At the r2SCAN+rVV10 level, tetragonal Al₂GeSe (P-4m2) shows a bulk modulus K of 64 GPa.
According to r2SCAN+rVV10, monoclinic Ba₇B₄S₁₃ (C2/c) has a bulk modulus K of 38 GPa.
According to r2SCAN+rVV10, monoclinic SnAg₂K₂Se₄ (P2/c) has a bulk modulus K of 28 GPa.
According to DFT-r2SCAN, orthorhombic AuLa₄LiO₈ (Cmmm) has a bulk modulus K of 124 GPa.